glassy La20Al20O60, Ti-for-La substitution, mean over sites by HSE06 (remark: this method failed its lab check; a learned potential made the glass) => transition level above valence band (+1/0) 3.56 eV, transition level below conduction band (+1/0) 1.70 eV, transition level above valence band (0/-1) 4.71 eV, transition level below conduction band (0/-1) 0.56 eV
glassy Al28.57Mg14.29O57.14, Si-for-Al substitution, mean over sites by r2SCAN (remark: the same calculation in HSE06 failed its lab check; a learned potential made the glass) => transition level above valence band (+1/0) 4.11 eV, transition level above valence band (0/-1) 3.41 eV, transition level above valence band (+1/-1) 3.76 eV
glassy Zr33.33O66.67, Y-for-Zr substitution, mean over sites by r2SCAN (remark: the same calculation in HSE06 failed its lab check; a learned potential made the glass) => transition level above valence band (0/-1) 0.31 eV
amorphous La2Si2O7, Nb on La's site, mean over sites by HSE06 (remark: this method failed its lab check; a learned potential made the glass) => transition level above valence band (+2/+1) 3.26 eV, transition level below conduction band (+2/+1) 2.57 eV, transition level above valence band (+1/0) 4.13 eV, transition level below conduction band (+1/0) 1.71 eV, transition level above valence band (0/-1) 4.90 eV, transition level below conduction band (0/-1) 0.93 eV
glassy Si40N40O20, Ni-for-Si substitution, mean over sites by HSE06 (remark: this method failed its lab check in oxides; a learned potential made the glass) => transition level above valence band (+1/0) 0.25 eV, transition level below conduction band (+1/0) 4.43 eV, transition level above valence band (0/-1) 1.23 eV, transition level below conduction band (0/-1) 3.46 eV, transition level above valence band (-1/-2) 2.26 eV, transition level below conduction band (-1/-2) 2.42 eV
amorphous Nb2O5, C on O's site, mean over sites by HSE06 (remark: this method failed its lab check; a learned potential made the glass) => transition level above valence band (+2/+1) 3.58 eV, transition level below conduction band (+2/+1) 0.74 eV, transition level above valence band (+1/0) 3.06 eV, transition level below conduction band (+1/0) 1.26 eV, transition level above valence band (+2/0) 3.32 eV, transition level below conduction band (+2/0) 1.00 eV
glassy Ta28.57O71.43, Zr-for-Ta substitution, mean over sites by HSE06 (remark: this method failed its lab check; a learned potential made the glass) => transition level above valence band (0/-1) 0.98 eV, transition level below conduction band (0/-1) 3.91 eV
glassy La18.18Hf18.18O63.64, electrons trapped by the film itself, mean over sites by HSE06 (remark: this method failed its lab check; a learned potential made the glass) => transition level above valence band (0/-1) 4.60 eV, transition level below conduction band (0/-1) 0.73 eV, transition level above valence band (-1/-2) 4.76 eV, transition level below conduction band (-1/-2) 0.57 eV, transition level above valence band (0/-2) 4.68 eV, transition level below conduction band (0/-2) 0.65 eV
glassy Zn20Sn20O60, C-for-O substitution, mean over sites by HSE06 (remark: this method failed its lab check; a learned potential made the glass; often metastable) => transition level above valence band (0/-2) 2.88 eV, transition level below conduction band (0/-2) -0.38 eV
glassy Al40O60, P-for-Al substitution, mean over sites by HSE06 (remark: this method failed its lab check; a learned potential made the glass) => transition level above valence band (+2/+1) 4.05 eV, transition level below conduction band (+2/+1) 1.42 eV, transition level above valence band (+1/0) 2.28 eV, transition level below conduction band (+1/0) 3.19 eV, transition level above valence band (0/-1) 5.30 eV, transition level below conduction band (0/-1) 0.16 eV
glassy Hf33.33O66.67, In-for-Hf substitution, mean over sites by HSE06 (remark: this method failed its lab check; a learned potential made the glass) => transition level above valence band (0/-1) 0.84 eV, transition level below conduction band (0/-1) 4.78 eV, transition level above valence band (-1/-2) 4.85 eV, transition level below conduction band (-1/-2) 0.77 eV, transition level above valence band (-2/-3) 3.95 eV, transition level below conduction band (-2/-3) 1.66 eV
amorphous La2O3, Ce on La's site, mean over sites by HSE06 (remark: this method failed its lab check; a learned potential made the glass) => transition level above valence band (+1/0) 2.68 eV, transition level below conduction band (+1/0) 2.07 eV